Simulation summary

crystal	symmetry	functional	result	experiment
ScAlN2	Pna21	Boltzmann equation in r2SCAN	off-diagonal fraction κOD/κL at 300 K (BTE, r2SCAN) 0.75 %; lattice thermal conductivity anisotropy κ_max/κ_min at 300 K (r2SCAN) 1.19; r2SCAN phonon thermal conductivity κph in the direction of poorest heat conduction at 300 K 36.27 W/m·K; r2SCAN average phonon linewidth-to-frequency ratio at 300 K 0.5 %; BTE-calculated mean phonon thermal conductivity κph at 300 K using the r²SCAN functional 38.87 W/m·K	-
orthorhombic perovskite cadmium metastannate	-	Boltzmann equation in r2SCAN	off-diagonal fraction κOD/κL at 300 K (BTE, r2SCAN) 12.33 %; κph anisotropy ratio (max/min, 300 K, r2SCAN-BTE) 1.15; lowest principal lattice thermal conductivity at 300 K from the phonon Boltzmann equation with r2SCAN force constants 3.83 W/m·K; average phonon linewidth-to-frequency ratio at 300 K from the Boltzmann transport equation with r2SCAN 3.24 %; Tr(κL)/3 (r2SCAN, T = 300 K) 4.06 W/m·K	-
GeSiO3	R-3	Boltzmann equation in r2SCAN+rVV10	off-diagonal fraction κOD/κL at 300 K (BTE, r2SCAN) 1.90 %; κph anisotropy ratio (max/min, 300 K, r2SCAN-BTE) 4.39; lowest principal lattice thermal conductivity at 300 K from the phonon Boltzmann equation with r2SCAN force constants 6.42 W/m·K; average phonon linewidth-to-frequency ratio at 300 K from the Boltzmann transport equation with r2SCAN 1.64 %; BTE-calculated mean phonon thermal conductivity κph at 300 K using the r²SCAN functional 20.91 W/m·K	-
sphalerite-type cadmium telluride	-	Boltzmann equation in r2SCAN+rVV10	off-diagonal fraction κOD/κL at 300 K (BTE, r2SCAN) 1.63 %; κph anisotropy ratio (max/min, 300 K, r2SCAN-BTE) 1.00; lowest principal lattice thermal conductivity at 300 K from the phonon Boltzmann equation with r2SCAN force constants 5.52 W/m·K; average phonon linewidth-to-frequency ratio at 300 K from the Boltzmann transport equation with r2SCAN 2.69 %; BTE-calculated mean phonon thermal conductivity κph at 300 K using the r²SCAN functional 5.52 W/m·K	thermal conductivity 6 W/(m K) (298 K, approximate value)
RbScS2	P63/mmc	Boltzmann equation in r2SCAN	off-diagonal fraction κOD/κL at 300 K (BTE, r2SCAN) 3.00 %; κph anisotropy ratio (max/min, 300 K, r2SCAN-BTE) 1.48; lowest principal lattice thermal conductivity at 300 K from the phonon Boltzmann equation with r2SCAN force constants 3.40 W/m·K; average phonon linewidth-to-frequency ratio at 300 K from the Boltzmann transport equation with r2SCAN 1.90 %; Tr(κL)/3 (r2SCAN, T = 300 K) 4.49 W/m·K	-
Sc2InS4	Fd-3m	Boltzmann equation in r2SCAN	off-diagonal fraction κOD/κL at 300 K (BTE, r2SCAN) 8.28 %; average phonon linewidth-to-frequency ratio at 300 K from the Boltzmann transport equation with r2SCAN 1.82 %	-
NaAlTe2	I4/mcm	Boltzmann equation in r2SCAN+rVV10	off-diagonal fraction κOD/κL at 300 K (BTE, r2SCAN) 13.97 %; κph anisotropy ratio (max/min, 300 K, r2SCAN-BTE) 3.77; lowest principal lattice thermal conductivity at 300 K from the phonon Boltzmann equation with r2SCAN force constants 0.53 W/m·K; average phonon linewidth-to-frequency ratio at 300 K from the Boltzmann transport equation with r2SCAN 6.84 %; BTE-calculated mean phonon thermal conductivity κph at 300 K using the r²SCAN functional 1.01 W/m·K	-
Sc3AlO6	Cmc21	Boltzmann equation in r2SCAN	off-diagonal fraction κOD/κL at 300 K (BTE, r2SCAN) 17.62 %; κph anisotropy ratio (max/min, 300 K, r2SCAN-BTE) 1.77; r2SCAN phonon thermal conductivity κph in the direction of poorest heat conduction at 300 K 3.19 W/m·K; average phonon linewidth-to-frequency ratio at 300 K from the Boltzmann transport equation with r2SCAN 2.38 %; BTE-calculated mean phonon thermal conductivity κph at 300 K using the r²SCAN functional 4.49 W/m·K	-
zinc-blende Ge0.5Si0.5	-	Boltzmann equation in r2SCAN+rVV10	off-diagonal fraction κOD/κL at 300 K (BTE, r2SCAN) 0.00 %; κph anisotropy ratio (max/min, 300 K, r2SCAN-BTE) 1.00; lowest principal lattice thermal conductivity at 300 K from the phonon Boltzmann equation with r2SCAN force constants 136.73 W/m·K; average phonon linewidth-to-frequency ratio at 300 K from the Boltzmann transport equation with r2SCAN 0.20 %; direction-averaged lattice thermal conductivity κL at 300 K from dispersion-corrected r2SCAN 136.73 W/m·K	-
MgHfO3 (magnesium hafnate)	R3c	Boltzmann equation in r2SCAN	off-diagonal fraction κOD/κL at 300 K (BTE, r2SCAN) 2.29 %; κph anisotropy ratio (max/min, 300 K, r2SCAN-BTE) 1.19; lowest principal lattice thermal conductivity at 300 K from the phonon Boltzmann equation with r2SCAN force constants 11.36 W/m·K; r2SCAN average phonon linewidth-to-frequency ratio at 300 K 1.3 %; BTE-calculated mean phonon thermal conductivity κph at 300 K using the r²SCAN functional 12.08 W/m·K	-
orthorhombic La2TiO5	-	Boltzmann equation in r2SCAN	off-diagonal fraction κOD/κL at 300 K (BTE, r2SCAN) 20.32 %; κph anisotropy ratio (max/min, 300 K, r2SCAN-BTE) 2.28; r2SCAN phonon thermal conductivity κph in the direction of poorest heat conduction at 300 K 1.91 W/m·K; average phonon linewidth-to-frequency ratio at 300 K from the Boltzmann transport equation with r2SCAN 4.48 %; BTE-calculated mean phonon thermal conductivity κph at 300 K using the r²SCAN functional 2.78 W/m·K	-
CsLiZnS2	I-4m2	Boltzmann equation in r2SCAN+rVV10	off-diagonal fraction κOD/κL at 300 K (BTE, r2SCAN) 1.67 %; κph anisotropy ratio (max/min, 300 K, r2SCAN-BTE) 1.69; lowest principal lattice thermal conductivity at 300 K from the phonon Boltzmann equation with r2SCAN force constants 2.39 W/m·K; average phonon linewidth-to-frequency ratio at 300 K from the Boltzmann transport equation with r2SCAN 1.65 %; BTE-calculated mean phonon thermal conductivity κph at 300 K using the r²SCAN functional 3.48 W/m·K; average κ_lat (r2SCAN+vdW, 300 K, grain size 50 nm) 1.9 W/m·K	-
Cd5Te4S	R3m	Boltzmann equation in r2SCAN+rVV10	off-diagonal fraction κOD/κL at 300 K (BTE, r2SCAN) 3.57 %; κph anisotropy ratio (max/min, 300 K, r2SCAN-BTE) 1.25; lowest principal lattice thermal conductivity at 300 K from the phonon Boltzmann equation with r2SCAN force constants 2.62 W/m·K; average phonon linewidth-to-frequency ratio at 300 K from the Boltzmann transport equation with r2SCAN 3.03 %; BTE-calculated mean phonon thermal conductivity κph at 300 K using the r²SCAN functional 3.05 W/m·K	-
scheelite-type barium molybdate	I41/a	Boltzmann equation in r2SCAN	off-diagonal fraction κOD/κL at 300 K (BTE, r2SCAN) 8.92 %; κph anisotropy ratio (max/min, 300 K, r2SCAN-BTE) 1.24; r2SCAN phonon thermal conductivity κph in the direction of poorest heat conduction at 300 K 2.23 W/m·K; average phonon linewidth-to-frequency ratio at 300 K from the Boltzmann transport equation with r2SCAN 2.37 %; BTE-calculated mean phonon thermal conductivity κph at 300 K using the r²SCAN functional 2.58 W/m·K	-
MgCrO4 (magnesium chromate)	Cmcm	Boltzmann equation in r2SCAN	off-diagonal fraction κOD/κL at 300 K (BTE, r2SCAN) 3.34 %; κph anisotropy ratio (max/min, 300 K, r2SCAN-BTE) 1.81; r2SCAN phonon thermal conductivity κph in the direction of poorest heat conduction at 300 K 7.30 W/m·K; average phonon linewidth-to-frequency ratio at 300 K from the Boltzmann transport equation with r2SCAN 1.51 %; BTE-calculated mean phonon thermal conductivity κph at 300 K using the r²SCAN functional 9.65 W/m·K	-
chalcopyrite ZGP	I-42d	Boltzmann equation in r2SCAN	off-diagonal fraction κOD/κL at 300 K (BTE, r2SCAN) 1.00 %; κph anisotropy ratio (max/min, 300 K, r2SCAN-BTE) 1.00; lowest principal lattice thermal conductivity at 300 K from the phonon Boltzmann equation with r2SCAN force constants 41.42 W/m·K; average phonon linewidth-to-frequency ratio at 300 K from the Boltzmann transport equation with r2SCAN 0.70 %; Tr(κL)/3 (r2SCAN, T = 300 K) 41.47 W/m·K	thermal conductivity 0.35 W/(cm K) (chalcopyrite, single crystal)